Calculated properties

With PBEsol+DMFT, we obtain for CoVO3 [Cmcm, #63] a maximum dynamically screened moment of a d shell in the paramagnetic state of 2.878 μ_B and a largest instantaneous d-shell magnetic moment of 2.906 μ_B.
Calculations on CrIr2Zn [Cmmm, #65] with PBEsol+DMFT yield a maximum dynamically screened moment of a d shell in the paramagnetic state of 0.436 μ_B, a largest instantaneous d-shell magnetic moment of 2.054 μ_B and a quasiparticle mass enhancement of 1.253.
Calculations on CoV2S6 [C2/m] (on the lattice of MnV2S6) with PBEsol+DMFT yield a maximum dynamically screened moment of a d shell in the paramagnetic state of 0.313 μ_B, a largest instantaneous d-shell magnetic moment of 1.783 μ_B and a quasiparticle mass enhancement of 1.360.
With PBEsol+DMFT, we obtain for TiPtAg [I4mm, #107] a maximum dynamically screened moment of a d shell in the paramagnetic state of 0.132 μ_B, a largest instantaneous d-shell magnetic moment of 1.586 μ_B and a quasiparticle mass enhancement of 1.148.
Calculations on BaNi2Si [R-3m, #166] with PBEsol+DMFT yield a maximum dynamically screened moment of a d shell in the paramagnetic state of 0.068 μ_B, a largest instantaneous d-shell magnetic moment of 0.948 μ_B and a quasiparticle mass enhancement of 1.220.
Calculations on RuPdGaAl [F-43m, #216] with PBEsol+DMFT yield a maximum dynamically screened moment of a d shell in the paramagnetic state of 0.113 μ_B, a largest instantaneous d-shell magnetic moment of 1.400 μ_B and a quasiparticle mass enhancement of 1.125.
With PBEsol+DMFT, we obtain for Zr2RuCo3 [R-3m, #166] a maximum dynamically screened moment of a d shell in the paramagnetic state of 0.288 μ_B, a largest instantaneous d-shell magnetic moment of 1.508 μ_B and a quasiparticle mass enhancement of 1.403.
With PBEsol+DMFT, we obtain for TiSi3C4 [P3m1, #156] a maximum dynamically screened moment of a d shell in the paramagnetic state of 0.045 μ_B and a largest instantaneous d-shell magnetic moment of 1.469 μ_B.
Calculations on HfMo2N2 [Immm, #71] with PBEsol+DMFT yield a maximum dynamically screened moment of a d shell in the paramagnetic state of 0.132 μ_B, a largest instantaneous d-shell magnetic moment of 1.724 μ_B and a quasiparticle mass enhancement of 1.159.
With PBEsol+DMFT, we obtain for Sc6CoIr3Sn2 [I4mm, #107] a maximum dynamically screened moment of a d shell in the paramagnetic state of 0.384 μ_B, a largest instantaneous d-shell magnetic moment of 1.472 μ_B and a quasiparticle mass enhancement of 1.215.
With PBEsol+DMFT, we obtain for Mg2Ni3As [R-3m, #166] a maximum dynamically screened moment of a d shell in the paramagnetic state of 0.052 μ_B, a largest instantaneous d-shell magnetic moment of 0.936 μ_B and a quasiparticle mass enhancement of 1.229.
Calculations on ZnTiN2 [I-42d] with PBEsol+DMFT yield a maximum dynamically screened moment of a d shell in the paramagnetic state of 0.000 μ_B and a largest instantaneous d-shell magnetic moment of 1.341 μ_B.
With PBEsol+DMFT, we obtain for Ir3Ru [P4/mmm, #123] a maximum dynamically screened moment of a d shell in the paramagnetic state of 0.118 μ_B, a largest instantaneous d-shell magnetic moment of 1.577 μ_B and a quasiparticle mass enhancement of 1.055.
Calculations on Fe4Ga3 [I4/mmm, #139] with PBEsol+DMFT yield a maximum dynamically screened moment of a d shell in the paramagnetic state of 1.743 μ_B and a largest instantaneous d-shell magnetic moment of 2.307 μ_B.
Calculations on Ti2S [P63/mmc, #194] (same cell size and shape as Hf2S) with PBEsol+DMFT yield a maximum dynamically screened moment of a d shell in the paramagnetic state of 0.209 μ_B, a largest instantaneous d-shell magnetic moment of 1.654 μ_B and a quasiparticle mass enhancement of 1.300.
With PBEsol+DMFT, we obtain for FeBe3 [P4/mmm] (-0.8% uniaxial strain along [110]) (remark: not the ground state) a maximum dynamically screened moment of a d shell in the paramagnetic state of 0.774 μ_B, a largest instantaneous d-shell magnetic moment of 1.668 μ_B and a quasiparticle mass enhancement of 2.337.
Calculations on ordered Ta0.5Nb0.5 [Fd-3m, #227] with PBEsol+DMFT yield a maximum dynamically screened moment of a d shell in the paramagnetic state of 0.130 μ_B, a largest instantaneous d-shell magnetic moment of 1.732 μ_B and a quasiparticle mass enhancement of 1.061.
With PBEsol+DMFT, we obtain for omega-phase Ti a maximum dynamically screened moment of a d shell in the paramagnetic state of 0.141 μ_B, a largest instantaneous d-shell magnetic moment of 1.696 μ_B and a quasiparticle mass enhancement of 1.212.
Calculations on YCo4Sn [Cmmm, #65] with PBEsol+DMFT yield a maximum dynamically screened moment of a d shell in the paramagnetic state of 0.816 μ_B, a largest instantaneous d-shell magnetic moment of 1.598 μ_B and a quasiparticle mass enhancement of 2.412.
Calculations on NiGaSn [F-43m, #216] with PBEsol+DMFT yield a maximum dynamically screened moment of a d shell in the paramagnetic state of 0.019 μ_B, a largest instantaneous d-shell magnetic moment of 0.953 μ_B and a quasiparticle mass enhancement of 1.084.
With PBEsol+DMFT, we obtain for TaVPt6 [Cmmm, #65] ((001) in-plane biaxial strain of +1.6%) a maximum dynamically screened moment of a d shell in the paramagnetic state of 0.759 μ_B, a largest instantaneous d-shell magnetic moment of 2.030 μ_B and a quasiparticle mass enhancement of 1.371.
With PBEsol+DMFT, we obtain for MnAgGa [P63/mmc, #194] (same cell size and shape as MnCuGa) a maximum dynamically screened moment of a d shell in the paramagnetic state of 2.902 μ_B and a largest instantaneous d-shell magnetic moment of 3.199 μ_B.
Calculations on IrNiGe4 [P4/mmm, #123] with PBEsol+DMFT yield a maximum dynamically screened moment of a d shell in the paramagnetic state of 0.048 μ_B, a largest instantaneous d-shell magnetic moment of 0.983 μ_B and a quasiparticle mass enhancement of 1.052.
With PBEsol+DMFT, we obtain for NiBiSe [Pmn21] a maximum dynamically screened moment of a d shell in the paramagnetic state of 0.142 μ_B, a largest instantaneous d-shell magnetic moment of 1.011 μ_B and a quasiparticle mass enhancement of 1.339.